DFT results

Q: What does r2SCAN on HSE06 geometries give for Sc at the Mg position adjacent to Sc at the Mg position in magnesium monoxide (charge 0, S = 1, approximately D2h symmetry)?
A: The total spin population on the Mg atoms is 0.12 electrons, the total spin population on the O atoms is 0.38 electrons and the total spin population on the Sc atoms is 1.50 electrons.